First-principles data

Crystal	Space group	Case	Theory	Remark	Orbital MR (B ⊥ I, Bλ = 100 T nm, three-axis average) [%]	Orbital MR (B ⊥ I, Bλ = 1000 T nm, three-axis average) [%]	Relative resistivity change from orbital motion in a longitudinal magnetic field, averaged over three axes at Bℓ = 100 T nm [%]	Relative resistivity change from orbital motion in a longitudinal magnetic field, averaged over three axes at Bℓ = 1000 T nm [%]
Ti2CdC MAX phase	-	geometry optimized at the r²SCAN level	r2SCAN + Boltzmann transport with a constant mean free path	not checked against measurements	1.1	45	0.54	9.6
Bi2Ge3Te6	R3m	r2SCAN structure	r2SCAN + SOC + Boltzmann transport with a constant mean free path	not checked against measurements; without dispersion, so weakly bound layers or chains may lie too far apart; its Fermi surface is small, so slight doping could change this greatly; it has a gap, or nearly one, in some functional, so may be no metal	9.2	220	3.3	37
PdSe	P42/m	geometry optimized at the r²SCAN level	r2SCAN + Boltzmann transport with a constant mean free path	not checked against measurements; its Fermi surface is small, so slight doping could change this greatly; it has a gap, or nearly one, in some functional, so may be no metal	2.0	150	0.16	3.9
B33 ZrPt	-	relaxed using the r2SCAN functional, a the shortest axis and b the longest	r2SCAN + SOC + Boltzmann transport with a constant mean free path	not checked against measurements; the lattice has imaginary phonons at 295 K in one or more functionals	1.2	34	0.49	11